Computed values

Formula; Space group; Method; Remark; Formation energy [eV per atom]
TiPtAuZn; I-4m2; r²SCAN+rVV10; doubtful: it includes the strain energy of another functional's geometry; -0.59
monoclinic CaInO₂Br; C2/m, monoclinic; PBEsol+D3(BJ); doubtful: it includes the strain energy of another functional's geometry; -2.18
rhombohedral In₆AlAs₆Sb; R3m, rhombohedral; HSE; -; -0.35
cubic ScZrGa₄; F4̄3m, cubic; r²SCAN+SOC; -; -0.55
trigonal SrSnP₂O₈; P3̄, trigonal; SevenNet-l3i5 (machine-learned potential); -; -2.33
orthorhombic NbCoPd; Imm2, orthorhombic; RPA@r²SCAN; -; -0.16
monoclinic In₂AlPTe₃; Cm, monoclinic; r²SCAN; -; -0.45
cubic RhCu₂Al; F4̄3m, cubic; HSE; -; -0.47
hexagonal Zr₄ZnSnC₂; P6̄m2, hexagonal; GGA-PBEsol; -; -0.73
HfZrAsP; R3m; r²SCAN; -; -1.40
hexagonal V₃MoN₄; P6̄m2, hexagonal; PET-OMAD-S (machine-learned potential); -; -1.23
tetragonal VPd₇; I4/mmm, tetragonal; r²SCAN+rVV10; doubtful: it includes the strain energy of another functional's geometry; -0.18
rhombohedral YCd₂SbO₆; R3, rhombohedral; r²SCAN; -; -2.09
tetragonal Ni₂CuIn; I4/mmm, tetragonal; SCAN; -; -0.05
La2Sc2Sn2N; I4/mmm; GGA-PBEsol; -; -1.18
tetragonal WPtAg; P4/nmm, tetragonal; GGA-PBEsol; -; -0.14
L11 PdPt; R-3m; r²SCAN+D3(BJ)-ATM; -; -0.05
rhombohedral CsPbSb; R3m, rhombohedral; r²SCAN; -; -0.44
orthorhombic LaRuC₂; Amm2, orthorhombic; BEEF-vdW; doubtful: it includes the strain energy of another functional's geometry; -0.22
monoclinic TiSnSe₂Te₂; C2/m, monoclinic; optB88-vdW; -; -0.55
CaAu2Ag2; I4/mmm; HSE; doubtful: it includes the strain energy of another functional's geometry; -0.34
HfTiFe10; C2/m; r²SCAN; doubtful; -0.02
trigonal GaAlNSb; P3m1, trigonal; HSE; -; -0.34
NbW; Pm-3m; RPA@r²SCAN; -; -0.03